Q: What does MACE-MPA-0+D3(BJ) (machine-learned potential) give for the (010) surface of fergusonite LaNbO4 [C2/c] (17.1 Å film)?
A: The specific surface energy is 1.17 J m⁻².